CrF$_3$ in C2/m
functional: r2SCAN+U+rVV10 shifted to the HSE06 gap
threshold energy for direct absorption of 1 per micrometer: 5.41 eV
calculated absorption onset relative to the band gap: 0.11 eV
threshold energy for direct absorption of 10 per micrometer: 8.27 eV
absorption coefficient at 589 nm from direct transitions: 0.00 per μm
maximum theoretical PV efficiency for a 0.5-micrometer-thick absorber (direct absorption only): 0.0 %

AgH$_4$Te in C2/m
functional: r2SCAN+rVV10 shifted to the HSE06 gap
refractive index at 589 nm at 44° to the c axis: 2.25
refractive index for 589 nm light polarised at an angle of 12° to the a-axis: 2.51
refractive index along the b axis at 589 nm: 2.50